First-principles data

Q: What does TPSS give for AlInScZr [No. 139] (remark: doubtful: it includes the strain energy of another functional's geometry)?
A: The ΔHf is -0.42 eV per atom.

Q: What does LDA (VWN) give for MgIrGa [I4mm] (+1% biaxial strain in the (001) plane)?
A: The theoretical band gap is 0.00 eV.

Q: What does PET-MAD-S 1.6 (machine-learned potential) give for Ba2AuCu [Amm2]?
A: The GH is 13.78 GPa, the Young's modulus E in the Hill approximation is 35.73 GPa, the ν (Hill average) is 0.297, the polycrystalline longitudinal elastic wave velocity vl is 2.634 km s⁻¹, the shear sound speed (polycrystalline) is 1.416 km s⁻¹ and the Debye temperature ΘD from the average sound velocity is 147.7 K.

Q: What does PBEsol give for HfThCl8 [I-4m2] (+1.5% biaxial strain in the (110) plane, other dimensions held) (remark: without LO-TO splitting)?
A: The highest Γ-point phonon frequency is 333 cm⁻¹.

Q: What does LDA give for CaSr₃Cl₈ [No. 139]?
A: The ΔHf is -2.88 eV per atom.

Task: estimate the rev-vdW-DF2 result for cinnabar (HgS) [P3221].
Answer: wavenumber of the lowest-lying optical phonon at the Brillouin zone centre (negative if imaginary) 34.75 cm⁻¹, lattice thermal conductivity at 300 K, averaged over x, y and z 0.985 W/(m K), lattice contribution to the thermal conductivity normal to the c axis at 300 K 0.850 W/(m K), lattice thermal conductivity κL along c at 300 K 1.256 W/(m K) and κl,avg (300 K, no isotope scattering) 0.989 W/(m K)

Q: What does PBEsol give for Al₂GaIn₅O₁₂ [No. 1]?
A: The GH is 72.44 GPa, the Young's modulus E in the Hill approximation is 190.6 GPa, the Γ-point frequency of the computational cell's topmost phonon branch is 690.4 cm⁻¹, the mixing enthalpy with respect to R-3 In₃AlO₆ and R-3 Ga₃AlO₆ is 13.43 meV atom⁻¹, the ν (Hill average) is 0.316 and the polycrystalline longitudinal elastic wave velocity vl is 6.471 km s⁻¹.

Q: What does HSE06+D3(BJ) give for POFCl₂ [No. 14] (at 2 GPa)?
A: The theoretical Eg (direct) is 7.237 eV.